{"compound": "C14 YOs2", "space_group": "P63/mmc", "system": "-4.5% biaxial strain in the (0001) plane", "method": "LDA", "DOS within ~0.4 eV of EF [states/eV per atom]": 0.689, "strain energy Es [meV atom⁻¹]": 100.7, "⟨σ∥⟩ (tension positive) [GPa]": -23.19}
{"compound": "Hg2SSe", "space_group": "Cm", "system": "+2.4% biaxial strain in the (010) plane", "method": "PBE+D3(BJ)", "calculated E_gap [eV]": 0.00}
{"compound": "orthorhombic ZrTa3C4", "space_group": "Pmm2, no. 25", "method": "PBE", "DOS within ~0.2 eV of EF [states/eV per atom]": 0.792}
{"compound": "B2 CsI", "method": "PBE+D3(BJ)", "calculated lowest direct bandgap [eV]": 3.770, "measured": "band gap 6.4 eV (host lattice of activated phosphor)"}
{"compound": "AlInGa2S6", "space_group": "R3", "method": "PBE", "calculated lowest direct bandgap [eV]": 1.166}
{"compound": "PdSn4", "space_group": "Ccce", "method": "PBE", "DOS within ~0.2 eV of EF [states/eV per atom]": 0.336}
{"compound": "trigonal WVS2Se2", "space_group": "P3m1, no. 156", "method": "PBE", "remark": "doubtful: it includes the strain energy of another functional's geometry", "formation enthalpy [eV per atom]": -0.75}
{"compound": "tetragonal BaCaRu2O6", "space_group": "I-42m, no. 121", "method": "r²SCAN", "formation enthalpy [eV per atom]": -2.03}
{"compound": "In3P2Sb", "space_group": "F222", "method": "PBEsol", "average volume per atom [Å³ per atom]": 28.7}
{"compound": "tetragonal CrCoAs", "space_group": "P4/nmm, no. 129", "method": "LDA", "DOS within ~0.2 eV of EF [states/eV per atom]": 1.071, "spin polarization ratio near the Fermi energy [%]": 53.74, "highest spin moment of any atom [μ_B]": 1.739}
{"compound": "BiSbTe3", "system": "sheet", "method": "PBE", "remark": "without LO-TO splitting", "highest phonon wavenumber at q = 0 (without LO–TO splitting) [cm-1]": 163}
{"compound": "monoclinic Mg3Zn3SSe5", "space_group": "Cm, no. 8", "system": "(001) in-plane biaxial strain of +2.25%, no out-of-plane cell relaxation", "method": "rSCAN", "calculated E_gap [eV]": 2.02}